trigonal Sn3Ag5Au4 (space group P3m1), ε_biax = -1.2% in the (0001) plane
functional: GGA-PBEsol
average volume per atom: 18.3 A^3/atom

triclinic Na4TeO5 (space group P-1), ε_biax = +2.4% in the (001) plane
functional: GGA-PBEsol
energy relative to the unstrained structure: 4.725 meV atom⁻¹
half-trace of the in-plane stress tensor (compression negative): 2.603 GPa